Calculated properties

formula, system, functional, remark, eQV_zz/h at the ⁷⁵As nucleus [MHz], Voronoi spin population of the atom [electrons]
zinc-blende GaAs, "oxygen incorporated on the arsenic sublattice (O_As), charge 0, spin 1/2, about C3v symmetry, nucleus: As with 4 Ga at 2.45 to 2.48 Å, 8.33 Å from the atom with the most spin, mean of 6 alike", DD-PBE0 on HSE06 geometries, this charge is never the stable one, 12.3, 0.003